According to r2SCAN+D3(BJ)-ATM, Cd_Ta (site 3 of 3) in 4H(a)-tantalum diselenide (sublattice concentration 1/12) has a density of states within about 0.4 eV of the Fermi level of 0.576 states/eV per atom. According to DFT-HSE06, S_Se in stannite copper cadmium tin selenide (I-42m, #121) (sublattice concentration 1/16) (remark: doubtful: it includes the strain energy of another functional's geometry) has a substitution energy of 0.00 eV. According to HSE12s, Sr_i^× in Sr2AuAl7 (P4mm, #99) (periodic cell with 40 atoms) has a density of states within about 0.4 eV of the Fermi level of 0.257 states/eV per atom. At the PBEsol+D3 level, V_Ga^× (next to 3 P and 1 Sb) in Ga5P4Sb (I-4, #82) (periodic cell with 30 atoms) shows a computed widest gap near the Fermi level of 0.899 eV and a computed gap between filled and empty levels of 0.000 eV. In experiments on CdO (Fm-3m), the smallest direct gap is 2.29 eV (polycrystal, Burstein-shifted, degenerate n-type, 0.9-1.6e20 electrons per cm3, photocurrent quantum-yield spectra). At the DFT-HSE06 level, the (0001) surface of CdO (P63/mmc) (7.1 Å film) shows a computed smallest direct gap of 1.721 eV. According to HISS, the (100) surface plane of nickel antimonate (NiSb2O6) (P42/mnm, #136) (thickness t = 7.0 Å) has an ionization potential of 9.44 eV. According to r2SCAN+SOC, the (001) surface plane of TiW2 (I4/mmm, #139) (thickness t = 9.5 Å) has a surface energy of 4.62 J/m². According to PET-OMat-S (machine-learned potential), La2Y6Ge3Se5 (R-3m, #166) has a shear modulus (Hill average) of 38.51 GPa, a Young's modulus (Hill average) of 96.48 GPa, an elastic constant C11 of 114.7 GPa, an elastic constant C12 of 34.79 GPa, an elastic constant C13 of 47.03 GPa and an elastic constant C33 of 97.83 GPa. According to HSE12s, the (110) surface plane of Li2CaI4 (C2/m, #12) (thickness t = 8.6 Å) has a computed band gap of 4.93 eV. According to DFT-PBEsol, Fe3Co6Ni4Pd2 (Cm) has a net moment of 1.39 μB per atom. According to DFT-PBEsol, Ga substituting for As in ZrPt5As (P4/mmm) (1 in 4) has a substitution energy of -1.30 eV. According to WC, the (110) surface plane of CsCl-type VRu (thickness t = 8.4 Å) (remark: doubtful: it includes the strain energy of another functional's geometry) has a surface energy of 2.57 J/m². At the HSE12s level, the (100) surface plane of MnPt7Si2 (I4/mmm, #139) (thickness t = 5.9 Å) (remark: not the ground state) shows a net moment of 0.51 μB per atom. At the DFT (LDA) level, Cr2CoGe (F-43m) (remark: doubtful) shows a density of states within about 0.4 eV of the Fermi level of 1.025 states/eV per atom, a spin polarisation near the Fermi level of 53.82 % and a largest spin moment on one atom of 1.279 μB. At the DFT-HSE06 level, V_Zr^× (3-fold site) in Zr4CuN2 (P21/m, #11) (periodic cell with 28 atoms) shows a density of states within about 0.4 eV of the Fermi level of 0.416 states/eV per atom. At the r2SCAN+D3(BJ) level, a neutral Al vacancy (site 5 of 6) in GaAl6N3P4 (R3m) (42-atom cell, from the pure elements) shows a defect formation energy of 3.42 eV. According to DFT (LDA), the (110) surface of CaY8 (I4/mmm) (15.0 Å film) (remark: doubtful: it includes the strain energy of another functional's geometry) has a surface energy of 1.23 J/m². According to r2SCAN+rVV10, the (110) surface plane of V4CrMn (P4/mmm, #123) (thickness t = 8.1 Å) has a density of states within about 0.2 eV of the Fermi level of 0.980 states/eV per atom. According to rev-vdW-DF2, Au_Pd in LuPd2Si2 (I4/mmm, #139) (sublattice concentration 1/10) has a density of states within about 0.4 eV of the Fermi level of 0.460 states/eV per atom. At the DFT-PBEsol level, the (100) surface plane of Ta6Nb (C2/m, #12) (thickness t = 5.1 Å) shows a work function of 4.18 eV. At the DFT-r2SCAN level, the (010) surface plane of SrLaGa2 (P21/m, #11) (thickness t = 4.3 Å) shows a mean distance to the nearest neighbour of 2.899 Å, a distance between the film's outermost nuclei of 2.745 Å and a shortest distance between two atoms of 2.612 Å. According to vdW-DF-C09, P substituting for S (site 5 of 7) in Cd2Zn5S7 (R3m) (1 in 21) (remark: doubtful: it includes the strain energy of another functional's geometry) has a substitution energy of 2.80 eV. According to DFT-HSE06, BaPt4In (F-43m, #216) (remark: doubtful) has a density of states within about 0.4 eV of the Fermi level of 0.264 states/eV per atom. According to MACE-MPA-0 (machine-learned potential), the (11-20) surface plane of discandium carbide (Sc2C) (P-3m1, #164) (thickness t = 8.2 Å) has a surface energy of 1.54 J/m².